* rocksalt MgO, V_Mg-Li_Mg, charge 0, spin 1/2, about C2v symmetry, nucleus: Mg with 6 O at 2.02 to 2.32 Å, 2.32 Å from the atom with the most spin, mean of 4 alike: HSE06 (remark: the isotropic part lacks core polarization) isotropic ²⁵Mg hyperfine coupling a 0.57 MHz, axial ²⁵Mg hyperfine coupling b (A∥ = a + 2b) -0.18 MHz